DFT results

Compound & Symmetry & Method & Remark & Result \\
\hline
BaPd$_{2}$P$_{4}$ & #139 & HSE06 with spin–orbit coupling & - & undoped Seebeck coefficient (a, 300 K) 28 μV/K; undoped Seebeck coefficient (a, 600 K) 44 μV/K; undoped Seebeck coefficient (a, 900 K) 43 μV/K; undoped Seebeck coefficient (c, 300 K) 13 μV/K; undoped Seebeck coefficient (c, 600 K) 19 μV/K; undoped Seebeck coefficient (c, 900 K) 18 μV/K \\
MgCd4Te5 & R3m & HSE06 with spin–orbit coupling & - & undoped Seebeck coefficient (900 K) -603 μV/K \\
lautite (CuAsS) & Pnma & HSE06 with spin–orbit coupling & - & undoped Seebeck coefficient (c, 300 K) 67 μV/K; undoped Seebeck coefficient (c, 600 K) 197 μV/K; undoped Seebeck coefficient (c, 900 K) 204 μV/K \\
IrSbSe$_{4}$ & #12 & r2SCAN with spin–orbit coupling & The undoped crystal's own electrons and holes change the coefficient by 10 μV/K or more up to 10¹⁸ per cm³ at 600 K and up to 10¹⁹ at 900 K, and the second set's often at heavier doping and lower temperature too. Those values hang on the gap, and on giving electrons and holes the same relaxation time. r2SCAN usually makes a gap too narrow. HSE06 gives these bands a gap of 0.95 eV & undoped Seebeck coefficient (300 K) 127 μV/K; undoped Seebeck coefficient (600 K) 95 μV/K; undoped Seebeck coefficient (900 K) 62 μV/K \\